a-SiO2 (F coverage: 4.1 nm⁻²), aniline adsorbed, surface cell area 1.45 nm², p = 10 Pa by transition-state theory on ωB97M-V//r²SCAN+rVV10 (remark: not checked against measurements; one patch of a glass that a learned potential made; the slab has a lower form) → log10 of the equilibrium fractional coverage by the intact molecule, ignoring reactions (250 °C) -6.3
bare tungsten(110), tetrakis(dimethylamido)hafnium adsorbed on a full inhibitor layer of p-toluidine (bound by toluidine → C7H8N* + ½ H2; 2.0 per nm²), surface cell area 1.48 nm², p = 10 Pa by transition-state theory on r²SCAN+rVV10 (remark: not checked against measurements; with estimated vibrations) → log10 of the equilibrium fractional coverage by the intact molecule, ignoring reactions (250 °C) -6.6
β-Si3N4(0001) with 6.0 Si-H and 6.0 NH per nm², (dimethylamino)trimethylsilane adsorbed, 1.50 nm² cell, gas at 10 Pa by transition-state theory on HSE06-D3(BJ)//r²SCAN+rVV10 (remark: not checked against measurements) → log10 of the equilibrium fractional coverage by the intact molecule, ignoring reactions (250 °C) -7.7
bare ruthenium(0001), bis(ethylcyclopentadienyl)ruthenium adsorbed on a full inhibitor layer of butylamine (bound by BuNH2 → C4H10N* + ½ H2; 2.5 per nm²), surface cell area 1.57 nm², p = 10 Pa by transition-state theory on rev-vdW-DF2//r²SCAN+rVV10 (remark: not checked against measurements; with estimated vibrations) → log10 of the equilibrium fractional coverage by the intact molecule, ignoring reactions (250 °C) -7.9
OH-terminated amorphous Al2O3 (7.2 groups/nm²) with Mo(C6H6)* from Mo(C6H6)2 adsorption (C6H6 given off as the byproduct), H2 adsorbed, surface cell area 1.11 nm², p = 10 Pa by transition-state theory on optB88-vdW//r²SCAN+rVV10 (remark: not checked against measurements; one patch of a glass that a learned potential made; the precursor's own reaction is doubtful; the slab has a lower form) → log10 of the equilibrium fractional coverage by the intact molecule, ignoring reactions (250 °C) -8.4
clean TiN(100), MoCl5 adsorbed, surface cell area 1.16 nm², p = 10 Pa by transition-state theory on optB88-vdW//r²SCAN+rVV10 (remark: not checked against measurements) → log10 of the equilibrium fractional coverage by the intact molecule, ignoring reactions (250 °C) 0.0